First-principles data

Q: What does PET-MAD-S 1.6 (machine-learned potential) give for GePbSi2C3Sn (Cm)?
A: The lowest ω_opt(Γ) (< 0 if imaginary) is 96.95 cm⁻¹.

Task: estimate the PET-MAD-S 1.6 (machine-learned potential) result for rhombohedral NaFeS3 (R-3, #148) ((0001)-plane biaxial strain: +2%, cell clamped out of plane) (remark: doubtful: it relaxed to a cell whose proportions differ from the given one's by over 8%; without LO-TO splitting).
Answer: maximum zone-center phonon frequency (no LO-TO splitting) 382 cm⁻¹

Task: estimate the DFT (r2SCAN) result for trigonal CaMg2P2 (P-3m1, #164) (under uniaxial strain of -1.2% in the [0001] direction).
Answer: lowest ω_opt(Γ) (< 0 if imaginary) 171.6 cm⁻¹, Tr(κ_L)/3 at 300 K 9.236 W/m-K, basal-plane (⊥ c) lattice thermal conductivity at T = 300 K 9.570 W/m-K, phonon thermal conductivity along the c-axis at 300 K 8.568 W/m-K and direction-averaged lattice contribution to the thermal conductivity at 300 K with every element isotopically pure 9.512 W/m-K

Task: estimate the optB88-vdW result for cubic MgRhPdGa (F-43m, #216).
Answer: electronic DOS in a window of about ±0.2 eV centered on the Fermi energy 0.466 states/eV per atom and mean Fermi velocity ⟨v_F⟩ 5.049 10⁵ m/s